DFT results

| Compound | Symmetry | System | Theory | Remark | Seebeck coefficient at 900 K and a carrier concentration of 1e+18 cm⁻³ [μV/K] | Seebeck coefficient at 900 K and a carrier concentration of 1e+19 cm⁻³ [μV/K] | Seebeck coefficient at 900 K and a carrier concentration of 1e+20 cm⁻³ [μV/K] | Seebeck coefficient at 900 K and a carrier concentration of 1e+21 cm⁻³ [μV/K] |
|---|---|---|---|---|---|---|---|---|
| cristobalite-type NOP | I2₁2₁2₁ | free carriers (electrons) | r2SCAN + spin-orbit coupling | - | -699 | -501 | -310 | -145 |
| orthorhombic Pt₃S₈Ta₂ | Pbam | free carriers (electrons) | HSE06 + spin-orbit coupling | - | -641 | -458 | -260 | -69 |
| Hf3Pd4As4 | Pm | holes | r2SCAN + spin-orbit coupling | The undoped crystal's own electrons and holes change the coefficient by 10 μV/K or more up to 10²⁰ per cm³ at 300 K, up to 10²⁰ at 600 K and up to 10²¹ at 900 K, and the second set's often at heavier doping and lower temperature too. Those values, of which some even have their sign reversed, hang on the overlap, and on giving electrons and holes the same relaxation time. r2SCAN can close a real gap. HSE06 gives these bands no gap | 8 | 9 | 17 | 51 |
| orthorhombic PPtSc | Pnma | free carriers (electrons) | HSE06 + spin-orbit coupling | - | -22 | -23 | -34 | -49 |
| C6H3KN2O4 | Cc | holes | HSE06 + spin-orbit coupling | The holes are so heavy that they may hop rather than move in bands, which the calculation assumes | 799 | 601 | 402 | 200 |
| monoclinic O₁₂Rh₂Se₄Sr | P2/m | free carriers (electrons) | HSE06 + spin-orbit coupling | - | -793 | -595 | -397 | -203 |
| hexagonal CuHoPb | P6₃mc | free carriers (electrons) | HSE06 hybrid DFT | - | -26 | -26 | -27 | -30 |
| rhombohedral BO₃Rh | R-3c | p-type conduction | r2SCAN + spin-orbit coupling | The undoped crystal's own electrons and holes change the coefficient by 10 μV/K or more up to 10¹⁸ per cm³ at 900 K, and the second set's often at heavier doping and lower temperature too. Those values hang on the gap, and on giving electrons and holes the same relaxation time. r2SCAN usually makes a gap too narrow. HSE06 gives these bands a gap of 3.13 eV | 824 | 704 | 507 | 308 |